r²SCAN with spin-orbit coupling, ΔSCF scaled to measurement gives monoclinic Mg2Ge3O8 (C2/m) a Sb³⁺ ¹S_0 → ³P_1 absorption energy of 3.49 eV and an E_em(Sb³⁺) of 2.22 eV. r²SCAN with spin-orbit coupling, ΔSCF scaled to measurement predicts that rock-salt CaS (Fm-3m) (ion: Sb3+) has a Sb³⁺ ¹S_0 → ³P_1 absorption energy of 3.22 eV and an E_em(Sb³⁺) of 2.34 eV. r²SCAN with spin-orbit coupling, ΔSCF scaled to measurement gives tetragonal Mg5SeS4 (I4/mmm) a Sb³⁺ ¹S_0 → ³P_1 absorption energy of 3.01 eV and an E_em(Sb³⁺) of 2.22 eV.